Formula; Symmetry; Case; Method; Remark; Result
thortveitite (Sc2Si2O7); -; hydrogen on the oxygen site (site 3 of 3), substituted fraction x = 1/21; mBEEF; -; "net spin magnetic moment per cell 1 Bohr magnetons; largest on-site spin moment 0.413 Bohr magnetons"
orthorhombic Cd2SnO4; -; scandium on the tin site, substituted fraction x = 1/4; PBEsol; -; "net spin magnetic moment per cell 0.998 Bohr magnetons; largest on-site spin moment 0.122 Bohr magnetons"
Na2Li2NpO5; #8; lead on the sodium site (site 1 of 2), substituted fraction x = 1/8; DD-RSH-CAM; -; "net spin magnetic moment per cell 5 Bohr magnetons; largest on-site spin moment 2.202 Bohr magnetons"
BaLa2RuO6; #148; hafnium on the lanthanum site, substituted fraction x = 1/8; LDA; -; "net spin magnetic moment per cell 7 Bohr magnetons; largest on-site spin moment 1.288 Bohr magnetons"
Ga6N2P3As; #156; neutral nitrogen vacancy (site 1 of 2), supercell size: 36 atoms; TM; doubtful; "net spin magnetic moment per cell 0.375 Bohr magnetons; largest on-site spin moment 0.035 Bohr magnetons"
Nb2Mn3Ir; #194; neutral manganese on the niobium site, supercell size: 36 atoms; PBEsol; doubtful: the moment doesn't fit the electron count, so bands are partly filled on this k-mesh; "net spin magnetic moment per cell 1.798 Bohr magnetons; largest on-site spin moment 2.797 Bohr magnetons"
AgGeAsO5; #15; neutral silver vacancy, supercell size: 32 atoms; TM; -; "net spin magnetic moment per cell 1 Bohr magnetons; largest on-site spin moment 0.193 Bohr magnetons"
RbKHgTe; #216; barium on the potassium site, substituted fraction x = 1/8; LDA; doubtful; "net spin magnetic moment per cell 0.000 Bohr magnetons; largest on-site spin moment 0.000 Bohr magnetons"
InSn2Br5; Fmmm; Pb substituting for In, 1 in 4; r2SCAN; doubtful: the moment doesn't fit the electron count, so bands are partly filled on this k-mesh; "net spin magnetic moment per cell 0.786 Bohr magnetons; largest on-site spin moment 0.074 Bohr magnetons"
Cd2Zn2S3Se; #160; neutral cadmium vacancy (site 1 of 2), supercell size: 32 atoms; PBEsol; doubtful: the moment doesn't fit the electron count, so bands are partly filled on this k-mesh; "net spin magnetic moment per cell 1.382 Bohr magnetons; largest on-site spin moment 0.165 Bohr magnetons"
TiGeO4; #47; fluorine on the oxygen site (next to 1 Ge and 2 Ti), substituted fraction x = 1/24; r2SCAN; -; "net spin magnetic moment per cell 1 Bohr magnetons; largest on-site spin moment 0.396 Bohr magnetons"
HfSnPtSe6; -; antimony on the tin site in a sheet, substituted fraction x = 1/4; r2SCAN; -; "net spin magnetic moment per cell 1 Bohr magnetons; largest on-site spin moment 0.109 Bohr magnetons"
cubic WO3; -; rhenium on the tungsten site, substituted fraction x = 1/8; r2SCAN; doubtful; "net spin magnetic moment per cell 0.333 Bohr magnetons; largest on-site spin moment 0.062 Bohr magnetons"
chalcopyrite AgAlS2; -; titanium on the silver site, substituted fraction x = 1/10; r2SCAN; -; "net spin magnetic moment per cell 2.926 Bohr magnetons; largest on-site spin moment 1.796 Bohr magnetons"
gamma-CuMoO4; P-1; Ag substituting for Cu (site 2 of 3), 1 in 6; PBEsol; -; "net spin magnetic moment per cell 1.987 Bohr magnetons; largest on-site spin moment 0.536 Bohr magnetons"
Cu2CdGeTe4; #121; titanium on the copper site, substituted fraction x = 1/8; r2SCAN; doubtful: the moment doesn't fit the electron count, so bands are partly filled on this k-mesh; "net spin magnetic moment per cell 1.454 Bohr magnetons; largest on-site spin moment 1.382 Bohr magnetons"
SrCuF4; #140; sulfur on the fluorine site, substituted fraction x = 1/16; vdW-DF-C09; -; "net spin magnetic moment per cell 3 Bohr magnetons; largest on-site spin moment 0.715 Bohr magnetons"
ZrO2; #29; hydrogen on the oxygen site (4-fold site), 6.25% H doping; TPSS; -; "net spin magnetic moment per cell 0.999 Bohr magnetons; largest on-site spin moment 0.175 Bohr magnetons"
Li4RuH6; #167; neutral lithium vacancy (6-fold site), supercell size: 44 atoms; r2SCAN; -; "net spin magnetic moment per cell 1 Bohr magnetons; largest on-site spin moment 0.272 Bohr magnetons"
Sr2CuInO3S; #129; potassium on the strontium site (4-fold site), substituted fraction x = 1/8; PBEsol; doubtful; "net spin magnetic moment per cell 0.232 Bohr magnetons; largest on-site spin moment 0.024 Bohr magnetons"
MoOCl3; #14; neutral chlorine vacancy (site 2 of 3), supercell size: 40 atoms; r2SCAN+rVV10; -; "net spin magnetic moment per cell 7 Bohr magnetons; largest on-site spin moment 0.577 Bohr magnetons"
Cs2PtCl2Br2; #25; neutral chlorine vacancy, supercell size: 28 atoms; WC; -; "net spin magnetic moment per cell 1 Bohr magnetons; largest on-site spin moment 0.662 Bohr magnetons"
Bi3TaO7; #20; molybdenum on the tantalum site, substituted fraction x = 1/4; PBEsol; -; net spin magnetic moment per cell 1 Bohr magnetons
YAlGeO5; Pbam; Zn substituting for Al, 1 in 4; r2SCAN; -; "net spin magnetic moment per cell 1 Bohr magnetons; largest on-site spin moment 0.306 Bohr magnetons"